Ba9Sc2Si6O24 [R-3] | DFT-r2SCAN | modulus of elasticity in shear 52 GPa | Young's modulus (Y) 132 GPa
Ca3PbSe4 [R-3m, #166] | r2SCAN+rVV10 | modulus of elasticity in shear 34 GPa | Young's modulus (Y) 85 GPa
Ba3Ti2O6 [I4/mmm, #139] | DFT-r2SCAN | modulus of elasticity in shear 59 GPa | Young's modulus (Y) 150 GPa
Li2SrGeTe4 [I-42m, #121] | r2SCAN+rVV10 | modulus of elasticity in shear 15 GPa | Young's modulus (Y) 38 GPa
Mn2TiO4 [P4322] | r2SCAN+U | modulus of elasticity in shear 55 GPa | Young's modulus (Y) 147 GPa
AgCd2GaS4 [I-42m, #121] | r2SCAN+rVV10 | modulus of elasticity in shear 18 GPa | Young's modulus (Y) 49 GPa
La16TiCu15Sb32 [I-42m, #121] | r2SCAN+rVV10 | modulus of elasticity in shear 36 GPa | Young's modulus (Y) 92 GPa
Zr2GeTe [P63/mmc] | DFT-PBEsol | modulus of elasticity in shear 57 GPa | Young's modulus (Y) 147 GPa
MnRh2O4 [Fd-3m] | r2SCAN+U | modulus of elasticity in shear 51 GPa | Young's modulus (Y) 139 GPa
Y8C3O2 [C2/m, #12] | DFT (LDA) | modulus of elasticity in shear 56 GPa | Young's modulus (Y) 140 GPa
ScNi6Zn6 [Immm, #71] | DFT-r2SCAN | modulus of elasticity in shear 60 GPa | Young's modulus (Y) 159 GPa
Fe6ZnInN2 [Fm-3m, #225] | r2SCAN+rVV10 | modulus of elasticity in shear 83 GPa | Young's modulus (Y) 216 GPa
Rb2CuTaS4 [Fddd, #70] | r2SCAN+rVV10 | modulus of elasticity in shear 11 GPa | Young's modulus (Y) 28 GPa
C6H4O4N2 [P-1] | r2SCAN+rVV10 | modulus of elasticity in shear 14 GPa | Young's modulus (Y) 35 GPa
Ni2V2O7 [P21/c, #14] | r2SCAN+U | modulus of elasticity in shear 58 GPa | Young's modulus (Y) 150 GPa
ilmenite-type NiMnO3 | DFT-r2SCAN | modulus of elasticity in shear 112 GPa | Young's modulus (Y) 287 GPa